According to r2SCAN+rVV10, PtSe2(0001) [P-3m1]/TaB2(0001) [P6/mmm] has a work of separation of 2.20 J/m^2, a shortest nearest-neighbor distance across the interface of 2.54 angstrom and a contact potential difference (CPD) of 0.0185 eV.